revPBE+D3 run on thenardite-type cadmium orthosilicate finished: elastic modulus C33 = 261 GPa, elastic modulus C44 = 20.7 GPa, elastic modulus C66 = 38.2 GPa